Computed values

an extra N atom in amorphous Ru70Ta30, in one cell, at the most stable site, with nearby atoms Ta 2.00, Ta 2.03, Ta 2.05, Ru 2.21, Ru 2.29 Å away
functional: r2SCAN
remark: a most stable site has a host atom moved to another place, and a lower one may have been missed; a learned potential made the glass
vibrational frequency ν_min of N (lowest of 3 modes, fixed host): 307 cm⁻¹
frequency of the second-lowest of the three nitrogen vibrational modes with the host held fixed: 558 cm⁻¹
highest of the three N vibrational frequencies with host atoms fixed: 615 cm⁻¹